First-principles data

alpha-Al2O3 (R-3c), Cl on O's site next to Hf on Al's site, charge +1, spin 1/2, about C1 symmetry, nucleus: Cl with 3 Al at 2.13 to 2.27 Å and 1 Hf at 2.37 Å, part of the defect, 2.37 Å from the atom with the most spin; hybrid DFT (HSE06); CQ(³⁵Cl) 14.4 MHz; ηQ 0.77; Voronoi spin population of the atom 0.061 electrons; p-orbital spin population in the atom's PAW sphere -0.006 electrons; Nd↑ − Nd↓ in the atom's PAW sphere 0.027 electrons
4H-SiC, C_Si–Cl_C pair, 4H polytype, charge 0, spin 1/2, on the hexagonal site of C and the quasi-cubic site of Si, about Cs symmetry, nucleus: Cl with 3 Si at 2.18 to 2.51 Å, part of the defect, 2.51 Å from the atom with the most spin; hybrid DFT (HSE06); CQ(³⁵Cl) 26.2 MHz; ηQ 0.68; Voronoi spin population of the atom 0.019 electrons; spin-up minus spin-down s occupation in the atom's PAW sphere 0.004 electrons; p-orbital spin population in the atom's PAW sphere 0.010 electrons; Nd↑ − Nd↓ in the atom's PAW sphere 0.002 electrons
monoclinic ZrO2 (P21/c), Cl on O's site next to Nb on Zr's site, charge -1, spin 1/2, on the O site with 3 Zr at a mean 2.09 Å, about C1 symmetry, nucleus: Cl with 1 Nb at 2.39 Å, 2 Zr at 2.45 to 2.61 Å and 3 O at 2.64 to 2.72 Å, part of the defect, 2.39 Å from the atom with the most spin; r²SCAN on HSE06 geometries; CQ(³⁵Cl) 11.1 MHz; Voronoi spin population of the atom 0.027 electrons